DFT results

crystal, case, method, remark, radial force constant for the shortest C–O contact (counting O atoms neighbouring C or its unrelaxed site) [eV/Å²], radial force constant for the shortest C–Zn contact (counting Zn atoms neighbouring C or its unrelaxed site) [eV/Å²], longitudinal force constant between C and the 2nd nearest of the Zn atoms neighboring it or its starting site [eV/Å²], k_stretch(C–Zn) for the 3rd closest Zn to C among those adjacent to it or to its initial site [eV/Å²], k_stretch(C–Zn) for the 4th closest Zn to C among those adjacent to it or to its initial site [eV/Å²]
wurtzite ZnO, "C substituting for O (CO), q = +3, S = 1/2, C displaced into an interstitial-vacancy-like configuration", hybrid DFT (HSE06), "rough, as an atom is too loosely held to be harmonic", 75.0, 5.6, 1.0, -0.5, 0.2